ωB97X-D3(BJ) gives the gas-phase silylation RuOF4 + Si2Cl6 → RuO(SiCl3)F3 + SiCl3F (remark: a species has a lower, rearranged form) a length of the new ruthenium–silicon bond in the first reaction product of 2.41 Å, a BO_Mayer(Ru–Si) of the new bond in product 1 of 0.81 and a q_Hirshfeld(Ru) in product 1 of 0.75 e.